{"formula": "CaLiBi", "sg": "I4/mmm, #139", "xc": "OFR2", "density of states within about 0.2 eV of the Fermi level [states/eV per atom]": 0.257}